First-principles data

With r2SCAN+rVV10, we obtain for a full inhibitor layer of butanethiol (bound by BuSH + OH* → C4H9S* + H2O) on GaN(0001), with OH on three in four of the top Ga atoms and H2O on the rest (1.05 nm² cell, 2.9 molecules per nm²) (remark: another form might fill its gaps; the slab has a lower form; this layer may not form) a mean sulfur-gallium bond length to the surface of 2.28 Å, a Bader charge of the largest adsorbed moiety of a molecule, averaged over the molecules of -0.47 e and a change in cell dipole moment relative to the uninhibited surface, positive with the positive end outward of 0.35 e Å.